bare Cu(111) versus amorphous SiO2 with 4.1 OH per nm², initial uptake of bis(cyclopentadienyl)dimethylhafnium after the inhibitor (dimethylamino)trimethylsilane (100 Pa; a full layer wherever it stays), precursor at 10 Pa
functional: transition-state theory on r²SCAN+rVV10 (no better than guessing on published processes)
remark: this method missed its lab check on sticking probabilities; first steps on ideal surfaces, not a film's selectivity; one patch of a glass that a learned potential made; the limits are for a further step that takes 1 s or no time; the slab has a lower form; this approach missed its lab check on selectivity; uptake on Cu(111) may be too high; uptake on SiO2 is rough
lower bound on log10 of the ratio of uptake rates, Cu(111) to SiO$_2$, at 150 °C: 22.0
lower bound on log10 of the ratio of uptake rates, Cu(111) to SiO$_2$, at 250 °C: 16.4
upper limit of the log10 uptake-rate ratio Cu(111)/SiO$_2$ at 150 °C: 26.7
upper limit of the log10 uptake-rate ratio Cu(111)/SiO$_2$ at 250 °C: 21.6